Calculated properties

Crystal & Theory & Remark & Result \\
\hline
amorphous SiN$_{1.222}$ (density 3.076 g/cm³) & DFT-r2SCAN & a learned potential made the glass & static dielectric constant 8.80 \\
amorphous Sb26Ge18Se56 & r2SCAN+rVV10 & a learned potential made the glass & density 4.935 g/cm³; Young's modulus 20.5 GPa; mean coordination 2.67; mean bond length 2.551 Å; formation energy -0.166 eV/atom \\
amorphous (Hf$_{0.6}$Ti$_{0.4}$)O$_{2}$ & r2SCAN+rVV10 & a learned potential made the glass & density 7.339 g/cm³; Young's modulus 138 GPa; mean coordination of the cations 6.11; mean bond length 2.041 Å; formation energy -3.56 eV/atom \\
amorphous Zr-Ta-La-Si-O (cation ratio Zr:Ta:La:Si = 37:31:24:8) & DFT-r2SCAN & a learned potential made the glass & static dielectric constant 19.5 \\